First-principles data

Ag3In3SnSb [Pm], +2.4% biaxial strain in the (010) plane, other dimensions held by DFT-r2SCAN → density of states within about 0.2 eV of the Fermi level 0.368 states/eV per atom, energy relative to the unstrained cell 9.460 meV/atom, mean in-plane stress, positive in tension 2.402 GPa